DFT results

Q: What does r2SCAN+rVV10 with HSE06 band edges give for F-43m NbRuSb(110) on I-42d CdSiAs2(101)?
A: The barrier height for holes going from NbRuSb to CdSiAs$_{2}$ is 0.153 eV and the barrier height for electrons going from CdSiAs$_{2}$ to NbRuSb is -0.307 eV.

Q: What does HSE06 with spin–orbit coupling give for the Ga$_{0.1875}$In$_{0.8125}$As/In$_{0.6875}$Al$_{0.1875}$Ga$_{0.125}$As$_{0.75}$Sb$_{0.25}$ heterojunction, strained to In$_{0.625}$Al$_{0.375}$As (001)?
A: The barrier height for electrons going from Ga0.1875In0.8125As to In0.6875Al0.1875Ga0.125As0.75Sb0.25 is 0.337 eV, the barrier height for holes going from Ga0.1875In0.8125As to In0.6875Al0.1875Ga0.125As0.75Sb0.25 is -0.192 eV, the theoretical band gap of Ga0.1875In0.8125As is 0.412 eV and the theoretical band gap of In$_{0.6875}$Al$_{0.1875}$Ga$_{0.125}$As$_{0.75}$Sb$_{0.25}$ is 0.557 eV.

Q: What does r2SCAN+rVV10 give for P2/c ScNbO4(110) on Cmc21 Si2N2O(110), fit 2?
A: The work of separation is 2.01 J/m^2, the shortest distance across the interface is 1.65 Å and the interface dipole (ID) is -1.14 eV.

Task: estimate the r2SCAN result for a Ti/Si(001) stack.
Answer: γ$_{int}$ -1.35 J/m^2